Calculations on a 2D form of Ni2Ga2S4Br3Cl with DFT (PBEsol) yield a N(E) within ~0.4 eV of E_F of 0.410 states/eV per atom, a largest atomic spin magnetic moment of 0.056 Bohr magnetons and an enthalpy of mixing from the two-dimensional end members NiGaS2Br2 and NiGaS2Cl2 of the same structure type of 5.071 meV atom⁻¹. Calculations on the (11-20) surface plane of intermetallic RuRh [R-3m, rhombohedral] (5.3 Å thick film) with DFT (PBEsol) yield a surface energy per unit area of 3.13 J/m2. Calculations on NiAs-type ZrTe [P63/mmc, hexagonal] with DFT (PBE) yield a N(E) within ~0.4 eV of E_F of 0.456 states/eV per atom. With DFT-LDA, we obtain for Ge3Si [Cm, monoclinic] a lattice constant a of 6.807 angstrom, a b lattice parameter of 3.930 angstrom, a c lattice constant of 6.806 angstrom, a mass density of 4.759 g cm⁻³, a ⟨d_NN⟩ of 2.393 angstrom and a mean nearest-neighbour (NN) distance of silicon for a coordination number of 4 of 2.392 angstrom. Calculations on Ba3Pb7Ge2 (barium lead germanide) [C2/m, monoclinic] with PET-OMAD-S (machine-learned potential) yield an E_f of -0.36 eV/atom. Calculations on the V_Nb^{0} defect in Hf2NbCN2 [P3m1, trigonal] (24 atoms/cell) with DFT (PBEsol) yield a N(E) within ~0.4 eV of E_F of 0.229 states/eV per atom. With MACE-MPA-0 (machine-learned potential), we obtain for Cr3Mo [Fm-3m] an E_f of 0.07 eV/atom. With DFT (PBE), we obtain for the V_Ga^{0} defect in GaBNSb [P3m1, trigonal] (36 atoms/cell) a N(E) within ~0.4 eV of E_F of 0.125 states/eV per atom.